{"formula": "La₄NiSn₃", "sg": "#25", "xc": "r2SCAN", "average Bader volume of La [Å³]": 26.7, "average Bader volume of Ni [Å³]": 26.2, "average Bader volume of Sn [Å³]": 36.5}
{"formula": "Mg₅Au₄Bi", "sg": "#123", "xc": "r2SCAN", "average Bader volume of Mg [Å³]": 6.2, "average Bader volume of Au [Å³]": 30.9, "average Bader volume of Bi [Å³]": 38.9}
{"formula": "TiTaMoMn", "sg": "#216", "xc": "r2SCAN", "average Bader volume of Ti [Å³]": 10.2, "average Bader volume of Ta [Å³]": 16.9, "average Bader volume of Mo [Å³]": 19.6, "average Bader volume of Mn [Å³]": 15.2}
{"formula": "C7H6Br2N4Zn", "sg": "P21/c", "xc": "r2SCAN+rVV10", "average Bader volume of Zn [Å³]": 12.8, "average Bader volume of C [Å³]": 9.9, "average Bader volume of N [Å³]": 13.2, "average Bader volume of H [Å³]": 6.0, "average Bader volume of Br [Å³]": 40.4}
{"formula": "BiPtTe", "sg": "#31", "xc": "r2SCAN+rVV10", "average Bader volume of Bi [Å³]": 26.3, "average Bader volume of Pt [Å³]": 23.2, "average Bader volume of Te [Å³]": 28.7}
{"formula": "Hf₄Ni₂SbAs", "sg": "#6", "xc": "r2SCAN", "average Bader volume of Hf [Å³]": 15.1, "average Bader volume of Ni [Å³]": 18.3, "average Bader volume of Sb [Å³]": 26.0, "average Bader volume of As [Å³]": 22.1}
{"formula": "Ni2PdCu5", "sg": "C2/m", "xc": "r2SCAN", "average Bader volume of Ni [Å³]": 11.3, "average Bader volume of Pd [Å³]": 15.1, "average Bader volume of Cu [Å³]": 11.1}
{"formula": "Ca₆Ag₃N", "sg": "#14", "xc": "r2SCAN", "average Bader volume of Ca [Å³]": 16.7, "average Bader volume of Ag [Å³]": 48.8, "average Bader volume of N [Å³]": 22.6}
{"formula": "YAg₃In₂", "sg": "#12", "xc": "r2SCAN", "average Bader volume of Y [Å³]": 17.6, "average Bader volume of Ag [Å³]": 21.5, "average Bader volume of In [Å³]": 23.1}
{"formula": "Li2UZr2Se6", "sg": "C2/m", "xc": "r2SCAN", "average Bader volume of Li [Å³]": 4.0, "average Bader volume of U [Å³]": 21.1, "average Bader volume of Zr [Å³]": 14.2, "average Bader volume of Se [Å³]": 33.6}
{"formula": "Rb₂PtC₂", "sg": "#164", "xc": "r2SCAN", "average Bader volume of Rb [Å³]": 29.8, "average Bader volume of Pt [Å³]": 36.6, "average Bader volume of C [Å³]": 16.7}
{"formula": "AgCu₂CoF₈", "sg": "#5", "xc": "r2SCAN+U+rVV10", "average Bader volume of Ag [Å³]": 14.8, "average Bader volume of Cu [Å³]": 9.0, "average Bader volume of Co [Å³]": 9.2, "average Bader volume of F [Å³]": 12.6}